At the r²SCAN+rVV10 level, SrSbAs (space group Cmm2) shows an optical reflectivity R at 450 nm of 41 %, an optical reflectivity R at 550 nm of 53 %, an optical reflectivity R at 633 nm of 55 % and an optical reflectivity R at 650 nm of 55 %.

At the r²SCAN+rVV10 level, Ge5SbTe4 (space group I4/mmm, no. 139) shows an optical reflectivity R at 450 nm of 82 %, an optical reflectivity R at 550 nm of 80 %, an optical reflectivity R at 633 nm of 82 % and an optical reflectivity R at 650 nm of 82 %.

According to r2SCAN meta-GGA, Au2GaMg3Y3 (space group P-62m, no. 189) has an optical reflectivity R at 450 nm of 60 %, an optical reflectivity R at 550 nm of 60 %, an optical reflectivity R at 633 nm of 61 % and an optical reflectivity R at 650 nm of 61 %.

At the r2SCAN meta-GGA level, CaPtZn (space group P6_3/mmc, no. 194) shows an optical reflectivity R at 450 nm of 50 %, an optical reflectivity R at 550 nm of 54 %, an optical reflectivity R at 633 nm of 49 % and an optical reflectivity R at 650 nm of 48 %.

According to r2SCAN meta-GGA, Zr2CuAl5 (space group Pbam) has an optical reflectivity R at 450 nm of 52 %, an optical reflectivity R at 550 nm of 52 %, an optical reflectivity R at 633 nm of 49 % and an optical reflectivity R at 650 nm of 49 %.

At the r2SCAN meta-GGA level, La2Au3Ga2 (space group Cmcm) shows an optical reflectivity R at 450 nm of 50 %, an optical reflectivity R at 550 nm of 55 %, an optical reflectivity R at 633 nm of 56 % and an optical reflectivity R at 650 nm of 56 %.

At the r2SCAN meta-GGA level, Sc2Hf2Zr3 (space group C2/m) shows an optical reflectivity R at 450 nm of 54 %, an optical reflectivity R at 550 nm of 54 %, an optical reflectivity R at 633 nm of 55 % and an optical reflectivity R at 650 nm of 55 %.

According to r2SCAN meta-GGA, NbNiRh (space group Amm2) has an optical reflectivity R at 450 nm of 57 %, an optical reflectivity R at 550 nm of 56 %, an optical reflectivity R at 633 nm of 58 % and an optical reflectivity R at 650 nm of 57 %.

At the r2SCAN meta-GGA level, BaCu2Ge2La (space group P-3m1, no. 164) shows an optical reflectivity R at 450 nm of 32 %, an optical reflectivity R at 550 nm of 32 %, an optical reflectivity R at 633 nm of 53 % and an optical reflectivity R at 650 nm of 56 %.

At the r2SCAN meta-GGA level, FeMnScSi2 (space group I-4m2, no. 119) shows an optical reflectivity R at 450 nm of 46 %, an optical reflectivity R at 550 nm of 49 %, an optical reflectivity R at 633 nm of 52 % and an optical reflectivity R at 650 nm of 53 %.

According to r2SCAN meta-GGA, AsNi6P (space group Amm2, no. 38) has an optical reflectivity R at 450 nm of 46 %, an optical reflectivity R at 550 nm of 50 %, an optical reflectivity R at 633 nm of 54 % and an optical reflectivity R at 650 nm of 54 %.

At the r²SCAN+rVV10 level, Ba3In2Sb4 (space group C2/m) shows an optical reflectivity R at 450 nm of 44 %, an optical reflectivity R at 550 nm of 44 %, an optical reflectivity R at 633 nm of 45 % and an optical reflectivity R at 650 nm of 45 %.

According to r2SCAN meta-GGA, UNi2Ru (space group P4/mmm) has an optical reflectivity R at 450 nm of 61 %, an optical reflectivity R at 550 nm of 53 %, an optical reflectivity R at 633 nm of 55 % and an optical reflectivity R at 650 nm of 56 %.

According to r2SCAN meta-GGA, Au4Ga2MgY (space group R-3m, no. 166) has an optical reflectivity R at 450 nm of 54 %, an optical reflectivity R at 550 nm of 64 %, an optical reflectivity R at 633 nm of 77 % and an optical reflectivity R at 650 nm of 78 %.

At the r2SCAN meta-GGA level, Ba2LaPt4Sn3 (space group P-4m2, no. 115) shows an optical reflectivity R at 450 nm of 35 %, an optical reflectivity R at 550 nm of 42 %, an optical reflectivity R at 633 nm of 53 % and an optical reflectivity R at 650 nm of 54 %.

According to r2SCAN meta-GGA, SrPt2Zn3 (space group P6/mmm) has an optical reflectivity R at 450 nm of 47 %, an optical reflectivity R at 550 nm of 63 %, an optical reflectivity R at 633 nm of 70 % and an optical reflectivity R at 650 nm of 71 %.

At the r2SCAN meta-GGA level, ORhSc3 (space group I4/mcm, no. 140) shows an optical reflectivity R at 450 nm of 48 %, an optical reflectivity R at 550 nm of 40 %, an optical reflectivity R at 633 nm of 37 % and an optical reflectivity R at 650 nm of 38 %.

At the r²SCAN+rVV10 level, Bi4CuRh3Sr2 (space group P-4m2, no. 115) shows an optical reflectivity R at 450 nm of 30 %, an optical reflectivity R at 550 nm of 44 %, an optical reflectivity R at 633 nm of 52 % and an optical reflectivity R at 650 nm of 53 %.

At the r2SCAN meta-GGA level, Ga3Sn (space group Cmcm, no. 63) shows an optical reflectivity R at 450 nm of 88 %, an optical reflectivity R at 550 nm of 84 %, an optical reflectivity R at 633 nm of 86 % and an optical reflectivity R at 650 nm of 86 %.

At the r2SCAN meta-GGA level, Nb4InC2Sb (space group P-6m2) shows an optical reflectivity R at 450 nm of 52 %, an optical reflectivity R at 550 nm of 50 %, an optical reflectivity R at 633 nm of 53 % and an optical reflectivity R at 650 nm of 53 %.

At the r2SCAN meta-GGA level, GeRu2Ti (space group P4/mmm, no. 123) shows an optical reflectivity R at 450 nm of 57 %, an optical reflectivity R at 550 nm of 53 %, an optical reflectivity R at 633 nm of 52 % and an optical reflectivity R at 650 nm of 52 %.

At the r2SCAN meta-GGA level, AsIn2Pd8 (space group Immm, no. 71) shows an optical reflectivity R at 450 nm of 52 %, an optical reflectivity R at 550 nm of 58 %, an optical reflectivity R at 633 nm of 62 % and an optical reflectivity R at 650 nm of 62 %.

According to r2SCAN meta-GGA, N5O3Sc8 (space group R-3m, no. 166) has an optical reflectivity R at 450 nm of 6 %, an optical reflectivity R at 550 nm of 20 %, an optical reflectivity R at 633 nm of 68 % and an optical reflectivity R at 650 nm of 71 %.

At the r2SCAN meta-GGA level, C3N3P2Ti8 (space group P-3m1, no. 164) shows an optical reflectivity R at 450 nm of 45 %, an optical reflectivity R at 550 nm of 48 %, an optical reflectivity R at 633 nm of 58 % and an optical reflectivity R at 650 nm of 60 %.